Computed values

| Compound | System | Functional | Remark | Shortest distance from the molecule's Cl to the surface's H [Å] | Shortest distance from the molecule's Mo to the surface's O [Å] | Height of the precursor's Mo above the undisturbed layer's top heavy atom [Å] | Net Bader charge of the adsorbed molecule [e] |
|---|---|---|---|---|---|---|---|
| amorphous Al2O3 with 7.2×10¹⁴ OH/cm² | MoO2Cl2 adsorbed on a full inhibitor layer of butylamine (bound by BuNH2 + OH* → C4H10N* + H2O; 3.6 per nm²), simulation cell cross-section 1.11 nm² | r2SCAN+rVV10 | one patch of a glass that a learned potential made; the slab has a lower form | 2.33 | 2.19 | -2.2 | -0.13 |